Calculated properties

Li2PdS2 (space group Cmc21, no. 36); DFT-PBEsol (remark: doubtful; without LO-TO splitting); top zone-centre optical mode: 346 cm-1
VRu2MoN4 (space group P3m1, no. 156); DFT-PBEsol; DOS near E_F (about ±0.2 eV): 0.768 states/eV per atom
V2Pd3 (space group I4/mmm, no. 139), [110] axis strained uniaxially by -3%; PET-MAD-S 1.6 (machine-learned potential); mean atomic volume: 14.0 Å^3/atom
Na5InF8 (space group C2/m, no. 12), lattice parameters set to Ag5InF8 values; HSE06+BSE; E_b (lowest direct exciton): 2.199 eV; excitation energy of the lowest-lying bright excitonic state: 4.826 eV; index of refraction at 589 nm (excitons included): 1.414
Sr2AuAsO6 (space group C2/m), -0.75% biaxial strain in the (010) plane; DFT-PBEsol; mean atomic volume: 13.0 Å^3/atom
V4Co5Bi5 (space group I-4, no. 82); PET-OMat-S (machine-learned potential); mean atomic volume: 18.5 Å^3/atom
Al2B6N5P3 (space group P3m1, no. 156), [1-100] axis strained uniaxially by -2%; r2SCAN0; calculated E_gap: 1.44 eV
Ba4AgAu2Bi (space group R-3m), on the lattice of Ca4AgAu2Bi; DFT-r2SCAN; calculated E_gap: 0.00 eV
Y3Pd3CdPb2 (space group Amm2, no. 38); PET-OMat-S (machine-learned potential); lowest optical phonon frequency at Γ (imaginary shown as negative): 57.32 cm-1
TiFeNi2 (space group I4/mmm, no. 139), lattice parameters set to TiFePt2 values; DFT-r2SCAN (remark: doubtful); elastic tensor component C12: 46.27 GPa; elastic tensor component C13: 38.66 GPa; elastic tensor component C33: 142.2 GPa; elastic tensor component C44: 57.88 GPa; largest local spin magnetic moment μ_spin: 3.016 μB; Poisson's ratio (Hill): 0.214
wurtzite AlN (space group P63mc), +4.5% shear strain between [1-100] and [11-20]; DFT-PBEsol; m_e*: 0.30 m₀
cubic palladium diselenide, shear strain of +3.6% between the [110] and [001] directions; DFT-r2SCAN; total energy per atom referenced to zero strain: 2.404 meV per atom; shear stress τ: 1.030 GPa